Computed values

formula  space group  functional  result
Ca6RhAu2  P-62m  r2SCAN  interband ε2 (0.5 eV) 55; interband ε2 (0.75 eV) 45; interband ε2 (1 eV) 42; interband ε2 (1.25 eV) 25; interband ε2 (1.5 eV) 20; interband ε2 (2 eV) 12
V2OF5  P1  r²SCAN+U  electrons per atom (filled shells, V 3d) 2.9; band centre from the valence band top (filled shells, V 3d) -3.09 eV; electrons per atom (filled shells, O 2p) 4.6; band centre from the valence band top (filled shells, O 2p) -3.83 eV; electrons per atom (filled shells, F 2p) 5.6; band centre from the valence band top (filled shells, F 2p) -4.94 eV
MoO3  Pc  r²SCAN+rVV10  mean Bader basin volume (Mo) 8.9 Å³; mean Bader basin volume (O) 14.2 Å³
In2CrCl4  I4/mmm  r²SCAN+U+rVV10  interband ε2 (3 eV) 1.0; interband ε2 (5 eV) 5.3
NiMn3O8  R-3m  r²SCAN+U+rVV10  mean field temperature 69 K; Curie Weiss temperature 68 K
Y2Ni2Ga  Immm  r2SCAN  unscreened plasma energy of free electrons 3.94 eV; least unscreened plasma energy over polarisations 2.67 eV; lowest plasmon 13.86 eV; plasmonic quality −ε1/ε2 at 633 nm 0.03; sunlight absorbed by an opaque piece 41 %; daylight through a 10 nm film 25 %
BaC2O4·H2O  C2/m  r2SCAN  gap slope with pressure -24.0 meV/GPa; calculated gap slope with log volume 1.02 eV; calculated least direct gap slope with log volume 0.55 eV; hydrostatic bulk modulus 42.3 GPa
Rb2KAs2  C2/c  r²SCAN+rVV10  site moments (As) 0.16 μB